At the HSE06 hybrid DFT level, oxygen vacancy (V_O) close to the interface between amorphous La₂O₃ and amorphous HfO₂ (2.2 Å into the amorphous HfO2 from interface 2, at a site bonded to 4 Hf) (remark: one site in one model; the defect moves or rebonds away from this site; not converged with the cell's size; a lower structure may be missing; this method missed its lab check) shows a transition level above valence band of amorphous La2O3 (+2/0) of 3.59 eV, a transition level below conduction band of amorphous La2O3 (+2/0) of 1.14 eV, a transition level above valence band of amorphous HfO2 (+2/0) of 4.33 eV and a transition level below conduction band of amorphous HfO2 (+2/0) of 1.22 eV. According to TASK, O_i near the a-La₂O₃/a-SiO₂ interface (3.3 Å into the amorphous La2O3 from interface 1, bonded to 3 La + 1 O at charge 0, bonded to 4 La at charge -2) (remark: one site in one model; a metastable level in HSE06; the defect moves or rebonds away from this site; not converged with the cell's size; the same calculation in HSE06 missed its lab check) has a transition level above valence band of amorphous La2O3 (-1/-2) of 0.41 eV.